Computed values

* NbMo2W (Ama2): AM05 (remark: doubtful: it includes the strain energy of another functional's geometry) energy of mixing from Nb3W and Mo3W in the Pm-3n structure -27.49 meV/atom
* Hf2WN3 (I4/mmm): DFT-r2SCAN resistivity times mean free path, ρλ (along c) 126.2 10⁻¹⁶ Ω m²
* Zn4CoMn (#123), -1% [100] uniaxial strain: DFT-r2SCAN density of states within about 0.2 eV of the Fermi level 0.498 states/eV per atom, spin polarisation near the Fermi level -44.29 %, largest spin moment on one atom 3.949 μB
* InHf2N (#194), under biaxial strain of +1% in the (11-20) plane: DFT-HSE06 volume 17 Å³ per atom